crystal & theory & result \\
\hline
O2 on Ni(111) with 3/8 ML of preadsorbed O away from the pair & the mean of r²SCAN and BEEF-vdW & energy barrier for O2 dissociation 0.00 eV; E_ads(O2, dissociative) -1.70 eV; work function prior to adsorption of O2 6.41 eV \\
O2 on Nb(110), with oxygen at 1/2 ML & BEEF-vdW (Quantum ESPRESSO, free layers: 2, layers: 4) & energy barrier for O2 dissociation 0.00 eV; E_ads(O2, dissociative) -7.95 eV; work function prior to adsorption of O2 5.16 eV \\
O2 on Pt(111) at +2% strain, with oxygen at 1/2 ML & r²SCAN (VASP) & energy barrier for O2 dissociation 1.3 eV; E_ads(O2, dissociative) -0.518 eV; work function prior to adsorption of O2 6.08 eV \\
O2/Re(0001) system at 3/4 ML O precoverage and -3% applied strain & PET-MAD (a learned potential) & energy barrier for O2 dissociation 0.00 eV; E_ads(O2, dissociative) -7.27 eV \\
O2 on W(110) at an oxygen coverage of 3/4 ML & BEEF-vdW (Quantum ESPRESSO) & energy barrier for O2 dissociation 0.00 eV; E_ads(O2, dissociative) -7.02 eV \\
O2 on Ti(0001) at an oxygen coverage of 1/4 ML & PET-MAD (a learned potential) & energy barrier for O2 dissociation 0.00 eV; E_ads(O2, dissociative) -14.0 eV \\
O2 on a monolayer of Re on W(110) at -4.8% strain, with oxygen at 3/4 ML & BEEF-vdW (Quantum ESPRESSO) & energy barrier for O2 dissociation 0.14 eV; E_ads(O2, dissociative) -3.81 eV \\
O2 on O-precovered Pd(111) (θO = 3/8 ML, O adjacent to the pair) & PET-MAD (a learned potential) & energy barrier for O2 dissociation 0.00 eV; E_ads(O2, dissociative) -1.79 eV \\
O2 on Sc(0001) at an oxygen coverage of 1/2 ML & r²SCAN (our DFT code) & energy barrier for O2 dissociation 0.00 eV; E_ads(O2, dissociative) -13.6 eV; work function prior to adsorption of O2 3.25 eV \\
O2 on a monolayer of Pd on Ti(0001), with oxygen at 3/8 ML, away from the pair & PET-MAD (a learned potential) & energy barrier for O2 dissociation 0.00 eV; E_ads(O2, dissociative) -4.17 eV \\
O2 on Mo(110) at an oxygen coverage of 1/4 ML & PET-MAD (a learned potential) & energy barrier for O2 dissociation 0.00 eV; E_ads(O2, dissociative) -9.06 eV \\
O2 on a monolayer of Cu on Rh(111), with oxygen at 1/2 ML & PET-MAD (a learned potential) & energy barrier for O2 dissociation 0.00 eV; E_ads(O2, dissociative) -1.49 eV \\
O2 on O-precovered Ir(111) (θO = 3/8 ML, O adjacent to the pair) & BEEF-vdW (Quantum ESPRESSO, free layers: 2, layers: 4) & energy barrier for O2 dissociation 0.25 eV; E_ads(O2, dissociative) -1.59 eV; work function prior to adsorption of O2 6.19 eV \\
O2/Au(111) (clean surface, strain ε = +3%) & the mean of r²SCAN and BEEF-vdW & energy barrier for O2 dissociation 1.1 eV; E_ads(O2, dissociative) -0.456 eV; work function prior to adsorption of O2 5.30 eV \\
O2 on a monolayer of Os on Zn(0001) at +8% strain, with oxygen at 3/4 ML & r²SCAN (VASP) & energy barrier for O2 dissociation 0.30 eV; E_ads(O2, dissociative) -3.38 eV; work function prior to adsorption of O2 6.08 eV \\